We ran HSE06 on r2SCAN geometries on an O atom (bonded to 2 In and 1 Ga; 3.24 Å from the defect) at interstitial H (charge +1; as a hydroxyl; nearest metals In at 2.5 Å, Zn at 2.6 Å, In at 2.6 Å, Zn at 2.7 Å and Ga at 2.9 Å) in amorphous InGaZnO4 with a low mass density of 5.53 g cm⁻³ (remark: such values missed their lab check; a learned potential made the glass; includes a lasting rearrangement of the glass) and found that its ¹⁷O QCC (C_Q) is 4.83 MHz.